Formula, Space group, System, Theory, Average Rh 3d5/2 binding energy (core-hole method) [eV], Range of Rh 3d5/2 core-level binding energies across sites [eV]
LaRh2P2, P4/nmm, element: Rh, "r²SCAN, with a core hole", 307.35, 0.54